First-principles data

the RPA on a reaction (on r2SCAN's orbitals, with some energies from r2SCAN+rVV10) run on hexagonal Sc2Zr3S5 in P-6m2, reaction: anode_Li (remark: from its rivals) finished: RPA-calculated mean Li half-cell voltage on discharge to 0.05 V = 0.40 V
the RPA on a reaction (on r2SCAN's orbitals, with some energies from r2SCAN+rVV10) run on Sc4Zr5S9 in P-6m2, reaction: anode_Li (remark: from its rivals) finished: RPA-calculated mean Li half-cell voltage on discharge to 0.05 V = 0.39 V
the RPA on a reaction (on r2SCAN's orbitals, with some energies from r2SCAN+rVV10) run on rhombohedral Nb4S5 in R3m, reaction: anode_Li (remark: from its rivals) finished: RPA-calculated mean Li half-cell voltage on discharge to 0.05 V = 1.23 V
the RPA on a reaction (on r2SCAN's orbitals, with some energies from r2SCAN) run on MnScTiS4 in Imma, reaction: anode_Li (remark: from its rivals) finished: RPA-calculated mean Li half-cell voltage on discharge to 0.05 V = 0.91 V
the RPA on a reaction (on r2SCAN's orbitals, with some energies from r2SCAN) run on cubic Cu6FeO8 in Fm-3m (remark: from its rivals) finished: RPA-calculated mean Li half-cell voltage on discharge to 0.05 V = 1.94 V